First-principles data

Crystal; Symmetry; Case; Method; Result
Pb3SnMgTe5; No. 160; -3% [11-20] uniaxial strain, lateral dimensions fixed; r2SCAN; "mean distance to the nearest neighbour 3.113 Å; shortest distance from Mg to its first shell of neighbours 2.965 Å; longest distance from Mg to its first shell of neighbours 3.169 Å"
ordered ScIn2Te1.5S2.5; No. 6; [100]–[010] shear strain: +0.75%; r2SCAN+D3(BJ); "mean distance to the nearest neighbour 2.570 Å; shortest distance from Sc to its first shell of neighbours 2.501 Å; longest distance from Sc to its first shell of neighbours 2.997 Å"
CuAl2-type Cr2B; -; +2% [001] uniaxial strain, lateral dimensions fixed; r2SCAN; "mean distance to the nearest neighbour 2.181 Å; shortest distance from B to its first shell of neighbours 2.161 Å; longest distance from B to its first shell of neighbours 2.191 Å"
ordered Mg0.2Cd0.4Hg0.4Te; No. 44; biaxially strained by +4.5% in the (001) plane, cell otherwise fixed; HSE06; "mean distance to the nearest neighbour 2.914 Å; shortest distance from Mg to its first shell of neighbours 2.888 Å; longest distance from Mg to its first shell of neighbours 2.891 Å"
FeB; No. 187; +1.5% [1-100] uniaxial strain, lateral dimensions fixed; r2SCAN; "mean distance to the nearest neighbour 2.031 Å; shortest distance from B to its first shell of neighbours 2.031 Å; longest distance from B to its first shell of neighbours 2.036 Å"
Cd5CrNi2O8; P4/mmm; on the lattice of Mg5CrNi2O8; r2SCAN; "mean distance to the nearest neighbour 2.025 Å; mean distance from the Cd site to its 6 nearest neighbours 2.119 Å"
Li2SnF6; No. 162; in the unit cell of Li2PbF6; PBEsol; "mean distance to the nearest neighbour 2.016 Å; mean distance from the Sn site to its 6 nearest neighbours 2.003 Å"
InGaO3 II; -; [11-20]–[0001] shear strain: +1.12%; HSE06; "mean distance to the nearest neighbour 1.989 Å; shortest distance from Ga to its first shell of neighbours 1.918 Å; longest distance from Ga to its first shell of neighbours 1.965 Å"
VS; P63mc; spins 90° spiral; PBEsol; mean distance to the nearest neighbour 2.294 Å
HfTi3C2N2; Pmmm; +1% biaxial strain in the (001) plane, other dimensions held; r2SCAN; "mean distance to the nearest neighbour 2.169 Å; shortest distance from C to its first shell of neighbours 2.167 Å; longest distance from C to its first shell of neighbours 2.244 Å"
RuNi3Rh3Al; R3m; on the lattice of RuNi3Cu3Al; r2SCAN; "mean distance to the nearest neighbour 2.380 Å; mean distance from the Rh site to its 14 nearest neighbours 2.636 Å"
V2CoGa; No. 71; [001]–[010] shear strain: +2.25%; r2SCAN; "mean distance to the nearest neighbour 2.473 Å; shortest distance from Ga to its first shell of neighbours 2.473 Å; longest distance from Ga to its first shell of neighbours 3.004 Å"